Simulation summary

Q: What does r2SCAN ΔSCF give for a Zn atom (neighbours O at 1.96, 1.96 and 2.15 Å; H at 1.73 Å; nearest metal Zn at 2.63 Å; 1.73 Å from the defect) at an O vacancy holding one H (charge +1; as H on metal; the missing O was bonded to 2 In and 1 Ga; nearest metals Ga at 1.9 Å, In at 2.4 Å, In at 2.9 Å, Zn at 3.3 Å and Zn at 4.0 Å) in amorphous InGaZnO4 of low density (4.75 g/cm³) (remark: not checked against measurements; a learned potential made the glass; without the cell's charged background, about 0.2 eV higher per unit of positive charge)?
A: The core-level Zn 2p binding-energy shift (relative to its element's mean in the defect-free film) is 0.60 eV.